Computed values

SevenNet-l3i5 (machine-learned potential) run on tetragonal Pt3AuZn4 (space group No. 123), (110) surface plane, thickness t = 6.0 Å finished: surface energy per unit area = 1.44 J/m2
DFT (r2SCAN) run on tetragonal Ti3RhPt2 (space group No. 123), (110) surface plane, thickness t = 8.0 Å finished: near-Fermi-level density of states (DOS, window half-width ≈ 0.2 eV) = 1.127 states/eV per atom
DFT (r2SCAN) run on γ-VH2 (space group Fm-3m) finished: lattice parameter along the a axis = 4.188 Å [measured: a = 4.271 Å (fcc)]
r2SCAN-L run on hexagonal TaW2MoSe8 (space group No. 187), neutral Mo-on-W antisite defect (Mo(W)), 36-atom cell, μ_i = μ_i(pure element) (remark: doubtful: it includes the strain energy of another functional's geometry) finished: energy of formation = -0.44 eV
DFT (r2SCAN) run on AgTeI (space group C2/m), (110) surface, 11.7 Å film finished: surface energy per unit area = 0.30 J/m2
DFT (LDA) run on monoclinic CuCd2GaS4 (space group No. 8), Ga-site Sn (Sn(Ga)), 1 of 4 replaced (remark: doubtful) finished: net spin magnetisation per cell = 0.258 μ_B, largest on-site spin moment = 0.065 μ_B
DFT (r2SCAN) run on tetragonal HfFeNiSi2 (space group No. 119) (remark: without LO-TO splitting) finished: highest optical phonon frequency at Γ = 534 1/cm
HSE06+D3(BJ) run on Pt5SSe5Te4 (space group P3m1), As substituting for Se (site 4 of 5), 1 in 15 finished: near-Fermi-level density of states (DOS, window half-width ≈ 0.4 eV) = 0.245 states/eV per atom
r2SCAN+rVV10 run on monoclinic TaMo3S4Te4 (space group No. 6), Te-site Bi (Bi(Te)) (site 3 of 4), 1 of 8 replaced finished: lattice parameter along the a axis = 5.826 Å, unit-cell parameter b = 3.347 Å, unit-cell edge length c = 13.81 Å, average of the 3 shortest interatomic distances from the doping site = 2.928 Å, atomic volume change ΔΩ/Ω_0 = 0.091 %
DFT-PBEsol run on monoclinic Pb7S4Se3 (space group No. 8), neutral Pb vacancy (V(Pb)) (site 6 of 7), 42-atom cell, μ_i = μ_i(pure element) finished: energy of formation = 2.14 eV
hybrid DFT (HSE06) run on monoclinic CsAlSe2 (space group No. 15), (001) surface plane, thickness t = 16.6 Å finished: mean nearest-neighbour distance = 2.702 Å, distance between the top and bottom atomic planes of the slab = 15.64 Å, minimum nearest-neighbour distance = 2.213 Å
rev-vdW-DF2 run on tetragonal La2IrRhB2N2 (space group No. 115), (001) surface plane, thickness t = 7.5 Å finished: near-Fermi-level density of states (DOS, window half-width ≈ 0.2 eV) = 0.316 states/eV per atom
DFT (LDA) run on rhombohedral SrCaPtAl (space group No. 160) finished: near-Fermi-level density of states (DOS, window half-width ≈ 0.4 eV) = 0.769 states/eV per atom
DFT-PBEsol run on MgCo6Zn6 (space group C2/m), Rh substituting for Co (site 1 of 2), 1 in 12 finished: energy of substitution = -0.30 eV
r2SCAN+SOC run on monoclinic ScHfTe4 (space group No. 10), Hf-site Nb (Nb(Hf)), 1 of 4 replaced finished: near-Fermi-level density of states (DOS, window half-width ≈ 0.4 eV) = 0.320 states/eV per atom
HISS run on Y2Cu2P3 (space group P-1), neutral P-on-Cu antisite (site 2 of 2), 28-atom cell (remark: doubtful: the average over energy may be far from the value at the Fermi level itself, and can even change the other way) finished: near-Fermi-level density of states (DOS, window half-width ≈ 0.4 eV) = 0.093 states/eV per atom
DFT-PBEsol run on triclinic HgZnC4N4Se4 (space group No. 1), neutral N self-interstitial (N(i)), 28-atom simulation cell (remark: doubtful: it relaxed to a cell whose proportions differ from the given one's by over 8%) finished: net spin magnetisation per cell = 1 μ_B, largest on-site spin moment = 0.191 μ_B
DFT-PBEsol run on trigonal Sc3In3Al2N8 (space group No. 156), neutral In-on-Al antisite defect (In(Al)) (site 2 of 2), 32-atom cell, μ_i = μ_i(pure element) finished: energy of formation = 3.06 eV
LAK run on cubic Ca3PBr3 (space group No. 221) finished: orientationally averaged effective hole mass (harmonic average) = 0.500 m_e
DFT (r2SCAN) run on BaSc2As2 (space group I4/mmm), (101) surface, 4.2 Å film finished: surface energy per unit area = 0.83 J/m2
GAM run on A15 Mo3Ir, Ir-site Re (Re(Ir)), 1 of 8 replaced (remark: doubtful: it includes the strain energy of another functional's geometry) finished: energy of substitution = 0.18 eV
DFT (r2SCAN) run on tetragonal CdO (space group No. 140), O-site N (N(O)), 1 of 16 replaced finished: lattice parameter along the a axis = 7.661 Å, unit-cell edge length c = 4.681 Å, average of the 5 shortest interatomic distances from the doping site = 2.254 Å, atomic volume change ΔΩ/Ω_0 = -0.026 %
HSE12s+SOC run on orthorhombic Ca2PdPtAu2Al4 (space group No. 38) finished: near-Fermi-level density of states (DOS, window half-width ≈ 0.4 eV) = 0.409 states/eV per atom, CaPtAuAl2–CaPdAuAl2 mixing energy (I4mm endmembers as reference) = -1.541 meV atom⁻¹
r2SCAN-L run on gamma-Nb4N3 (space group I4/mmm) finished: near-Fermi-level density of states (DOS, window half-width ≈ 0.4 eV) = 0.403 states/eV per atom